Task: estimate the HSE06 result for a (0001)-oriented surface of Cu3 Ga3 Rh1 (P6₃/m, no. 176) (4.1-Å-thick slab).
Answer: calculated VBM–CBM gap 0.0 eV

Q: What does rVV10 give for Sn substituting for Sb (site 2 of 3) in SbS (P-3m1) (1 in 24)?
A: The a-axis length is 4.051 Å, the c lattice constant is 22.33 Å, the mean dopant-site bond length (CN = 6) is 2.923 Å and the change in cell volume per atom is 0.203 %.

Task: estimate the PBEsol result for Ni_Al⁰ in Al1 Co1 Fe1 Ni1 (F-43m, no. 216) (32-atom supercell) (remark: doubtful).
Answer: net spin magnetization integrated over the cell 36.11 μ_B

Q: What does PBEsol give for Hf_W (site 2 of 3) in Ti1 W7 (P-4m2, no. 115) (1/28 substitution)?
A: The DOS within ~0.4 eV of EF is 0.693 states/eV per atom.